Computed values

Formula, Space group, Case, Theory, Remark, Substitutional energy [eV]
hexagonal YGa2, No. 191, "Li replacing Ga, substituted fraction x = 1/16", vdW-DF-cx, doubtful: it includes the strain energy of another functional's geometry, 0.7